{"compound": "A15 V3Pd", "space_group": "Pm-3n", "system": "+3.6% shear strain between [110] and [001]", "method": "BEEF-vdW", "DOS near E_F (about ±0.2 eV) [states/eV per atom]": 1.626}
{"compound": "tetragonal Hf4CrCN4", "space_group": "I4mm, tetragonal", "method": "SevenNet-l3i5 (machine-learned potential)", "Hill-averaged shear modulus G_H [GPa]": 115.3, "E_VRH [GPa]": 301.1, "elastic modulus C11 [GPa]": 396.4, "elastic modulus C12 [GPa]": 198.6, "elastic modulus C13 [GPa]": 162.4, "elastic modulus C33 [GPa]": 489.9}
{"compound": "trigonal Zr2Au4Mg3", "space_group": "P-3m1, trigonal", "method": "AM05", "DOS near E_F (about ±0.2 eV) [states/eV per atom]": 0.487}
{"compound": "monoclinic TiRuNiSi3", "space_group": "Pm, monoclinic", "method": "DFT-HSE06", "volume [Å^3/atom]": 13}
{"compound": "monoclinic Sc4SbTe4", "space_group": "C2/m, monoclinic", "system": "under uniaxial strain of +1% in the [001] direction", "method": "HISS", "volume [Å^3/atom]": 28}
{"compound": "orthorhombic HgGe2SnSe4", "space_group": "Cmmm, orthorhombic", "method": "PET-OMat-S (machine-learned potential)", "K_0 [GPa]": 53}
{"compound": "LiLa2AuO2Te2", "space_group": "P-4m2", "system": "on the lattice of LiLa2AuO2Se2", "method": "RS-DDH", "theoretical VBM–CBM gap [eV]": 2.1}
{"compound": "rhombohedral Cs4HgP2", "space_group": "R-3m, rhombohedral", "method": "DFT (LDA)", "effective mass of electrons [m₀]": 0.29}